Simulation summary

Q: What does AFQMC on cohesion (against r2SCAN) give for Rb2KAsBr6 [Fm-3m]?
A: The cohesive energy correction ΔE_coh from AFQMC is 0.07 eV per atom.

Q: What does r2SCAN+U give for orthorhombic CoBiO3 [Pnma, orthorhombic]?
A: The shear modulus is 69 GPa and the Young's modulus is 181 GPa.

Task: estimate the DFT-r2SCAN result for Mg2HgZnS4 [I-42m].
Answer: magnetic moment 0.00 μ_B/atom

Q: What does DFT-r2SCAN give for tetragonal ordered Sn0.5Ge0.5O2 [P-42_1m, tetragonal]?
A: The magnetic moment is 0.00 μ_B/atom.

Task: estimate the DFT-HSE06 result for orthorhombic PuBr2Cl2 [Cmmm, orthorhombic].
Answer: calculated band-gap energy 2.17 eV

Task: estimate the DFT-r2SCAN result for orthorhombic Al5O3N3 [Pmm2, orthorhombic].
Answer: cell volume per atom 11.3 Å^3/atom

Q: What does DFT-r2SCAN give for Cr3Pt [Pm-3n]?
A: The crystallographic density Dx is 10.45 g/cc, the decomposition energy (negative if stable) is 93 meV/atom, the cohesive energy Ec is 4.18 eV per atom and the density of states at the Fermi energy is 0.59 per eV per atom.

Task: estimate the r2SCAN+DMFT at 600 K with a fixed double counting, paramagnetic result for cubic RuMn2Si [F-43m, cubic].
Answer: PM-state E_gap (DMFT) 0.0 eV, largest instantaneous local magnetic moment along one axis from DMFT 3.00 μ_B and local magnetic moment at long times in dynamical mean-field theory 2.64 μ_B

Q: What does DFT-r2SCAN give for the (3 1 1) facet of monoclinic Zr5S2 [C2/c, monoclinic]?
A: The E_surf is 1.54 J m-2.

Q: What does DFT-HSE06 give for cubic ordered Cd0.125Zn0.875Se [F-43m, cubic]?
A: The calculated E_gap with SO coupling is 2.01 eV, the crystallographic density Dx is 5.23 g/cc and the decomposition energy (negative if stable) is 11 meV/atom.

Q: What does DFT-r2SCAN give for monoclinic Mg3Ba2H10 [C2/m, monoclinic]?
A: The crystallographic density Dx is 3.13 g/cc, the decomposition energy (negative if stable) is -2 meV/atom and the cohesive energy Ec is 2.64 eV per atom.

Task: estimate the DFT-r2SCAN result for CsK2AlO3 [C2/m].
Answer: cell volume per atom 18.9 Å^3/atom

Task: estimate the r2SCAN+U result for sarcopside-type Ni3P2O8.
Answer: bulk modulus B 113 GPa

Task: estimate the DFT-r2SCAN result for the (11-20) facet of rhombohedral CoFe6 [R-3m, rhombohedral].
Answer: work function φ 4.92 eV

Task: estimate the r2SCAN+U result for orthorhombic VRb2OF5 [Imm2, orthorhombic].
Answer: cell volume per atom 22.4 Å^3/atom

Task: estimate the DFT-r2SCAN result for the (1 0 -2) facet of monoclinic Ga2Mg2SrN4 [C2/m, monoclinic].
Answer: E_surf 1.15 J m-2